ZnBeS2 (space group Pna21, #33); HSE06; hole Fermi surface complexity factor (HSE06): 0.9; HSE06 hole effective mass along the lightest direction: 0.85 m0; HSE06 hole effective mass along the heaviest direction: 1.47 m0; smallest HSE06-calculated vertical energy distance from the hole band to the next band near the VB edge: 0.04 eV; assured Nv*K* for holes (HSE06): 0.9; assured hole density-of-states effective mass (HSE06): 1.01 m0
SrPbS2 (space group R-3m, #166); HSE06; hole Fermi surface complexity factor (HSE06): 0.9; HSE06 hole effective mass along the lightest direction: 0.39 m0; HSE06 hole effective mass along the heaviest direction: 0.41 m0; smallest HSE06-calculated vertical energy distance from the hole band to the next band near the VB edge: 1.02 eV; assured Nv*K* for holes (HSE06): 0.9; assured hole density-of-states effective mass (HSE06): 0.38 m0
CdZn2BeTe4 (space group I-42m); HSE06; hole Fermi surface complexity factor (HSE06): 1.6; HSE06 hole effective mass along the lightest direction: 0.46 m0; HSE06 hole effective mass along the heaviest direction: 0.46 m0; smallest HSE06-calculated vertical energy distance from the hole band to the next band near the VB edge: 0.02 eV; assured Nv*K* for holes (HSE06): 1.6; assured hole density-of-states effective mass (HSE06): 0.62 m0
Mg6SbPN2 (space group Fm-3m, #225); HSE06; hole Fermi surface complexity factor (HSE06): 1.8; HSE06 hole effective mass along the lightest direction: 0.49 m0; HSE06 hole effective mass along the heaviest direction: 0.49 m0; smallest HSE06-calculated vertical energy distance from the hole band to the next band near the VB edge: 0.00 eV; assured Nv*K* for holes (HSE06): 1.8; assured hole density-of-states effective mass (HSE06): 0.72 m0